HSE06 hybrid DFT predicts that V4Nb3 (space group I4/mmm) has a computed band gap of 0.00 eV.

HSE06 hybrid DFT gives VPd2Pt (space group P4/mmm) a computed band gap of 0.00 eV.

HSE06 hybrid DFT predicts that RbLi2ScSb2 (space group P-3m1) has a computed band gap of 1.00 eV.

GGA-PBEsol gives ZrPd2O6 (space group P-31m) (+1% uniaxial strain along [1-100], other dimensions held) a computed band gap of 1.13 eV.

PBEsol+DMFT gives VWP2 (space group P-3m1) a computed band gap of 0.00 eV.

HSE06 hybrid DFT gives Au2Cu (space group P-1) a computed band gap of 0.00 eV.

LC-ωPBE predicts that Cd6S5Te (space group P3m1) has a computed band gap of 5.34 eV.

HSE06 hybrid DFT predicts that Cs2KRbPt2C4 (space group Cm) (-2% biaxial strain in the (010) plane) has a computed band gap of 1.71 eV.

LAK predicts that face-centered cubic Al (-3.6% uniaxial strain along [111], other dimensions held) has a computed band gap of 0.00 eV. When unstrained Al (Fm-3m) is measured, the band gap is 0 eV (a metal, no gap).

r2SCAN+rVV10 gives Ti2MoZr6N3 (space group C2/m) (-3% uniaxial strain along [010]) a computed band gap of 0.00 eV.

HSE06+D3(BJ) gives Zr2SnS2Se4 (space group P3m1) (+1.2% uniaxial strain along [11-20]) a computed band gap of 0.81 eV.

GGA-PBEsol predicts that Mg2NiCu (space group Fm-3m) has a computed band gap of 0.00 eV.

DD-r2SCANH predicts that ordered Sc0.5Al0.5N (space group P4/mmm) has a computed band gap of 1.81 eV.

GGA-PBEsol gives EuFCl (space group P4/nmm) (remark: doubtful) a computed band gap of 0.55 eV.

vdW-DF3-opt1 predicts that Sr4Bi2O (space group I4/mmm) has a computed band gap of 0.84 eV.

r2SCAN meta-GGA gives ZrPdAl (space group P63/mmc) a computed band gap of 0.00 eV.